Calculated properties

RPBE run on (100)-oriented tetragonal ZrO2 surface, 7.2 Å thick finished: conduction band minimum below the vacuum level = 2.08 eV; vs observed: ZrO2 (phase not stated): electron affinity = 2.4 eV